r2SCAN run on Ni2LaB2 in C2/c finished: mean distance from the La site to its 18 nearest neighbours = 3.092 Å
LDA run on Si3Ge7 in R3m finished: volume = 21.1 Å³ per atom
r2SCAN+rVV10 run on SnSi2P3 in P1 finished: volume = 22.5 Å³ per atom
r2SCAN run on wolframite-type gallium niobate finished: computed band gap = 3.59 eV
LDA run on SnCd2SiAs4 in I-42m, under uniaxial strain of +1.2% in the [100] direction finished: volume = 25.3 Å³ per atom
r2SCAN run on SnAu2In2 in P-3m1 (remark: doubtful) finished: density of states within about 0.2 eV of the Fermi level = 0.359 states/eV per atom
WC run on Y3TiN4 in Cmmm finished: density of states within about 0.2 eV of the Fermi level = 0.192 states/eV per atom
HSE06 run on CuAgLa2Si2 in P-6m2 finished: volume = 22.6 Å³ per atom